Within PW91, CrMn₂GaN (chromium manganese gallium nitride) in P4/mmm (33% unlike-species pairs, P4/mmm ordering) is found to have a magnetic moment of 0.42 μB per atom.
Within GLLB-SC, MgZn₃S₂Se₂ in P3m1 is found to have an electron effective mass of 0.19 m₀.
3R-CuAlO₂ was studied in PBEsol0, where its calculated lowest direct bandgap equals 4.765 eV.
Within r²SCAN, Cd₆SSe₅ in R3 is found to have a Hill shear modulus of 15.18 GPa, an aggregate Young's modulus Y (VRH) of 41.55 GPa, a C11 of 74.00 GPa, a C12 of 45.10 GPa and a C13 of 38.17 GPa.
WMoS₃Se in P3m1 (-2.25% equibiaxial strain in (0001)) was studied in PBE+D3(BJ), where its calculated lowest direct bandgap equals 1.419 eV.
the Ta-Mn-Fe compound Ta₂MnFe in P4/mmm was studied in MACE-MPA-0 (machine-learned potential), where its V/N equals 14.3 Å³ per atom.
Rb₂HgF₄ (rubidium mercury fluoride) in I4/mmm (at 0.5 GPa) was studied in r²SCAN, where its calculated lowest direct bandgap equals 3.886 eV.
Within PET-OMAD-S (machine-learned potential), the Ta-W-Mo-Al compound Ta₂WMoAl₁₂ in Pmmm is found to have a lowest zone-center optical phonon frequency (negative if imaginary) of -109.0 cm-1.